Calculated properties

| Crystal | System | Method | Remark | log₁₀ of the uptake-rate ratio of TiSi₂(001) to SiO₂ at 150 °C |
|---|---|---|---|---|
| bare C54-TiSi₂(001) surface relative to amorphous SiO₂ (OH density 4.1 nm⁻²) | initial uptake of tricarbonyl(trimethylenemethane)ruthenium after the inhibitor (dimethylamino)trimethylsilane (100 Pa; a layer with a one-molecule gap in each cell wherever it stays), 10 Pa precursor partial pressure | transition-state theory on r²SCAN+rVV10 (no better than guessing on published processes) | this method missed its lab check on sticking probabilities; first steps on ideal surfaces, not a film's selectivity; one patch of a glass that a learned potential made; the reference surface relaxed to a lower form; the slab has a lower form; this approach missed its lab check on selectivity; uptake on SiO2 is rough; uptake on TiSi2(001) is rough | 18.1 |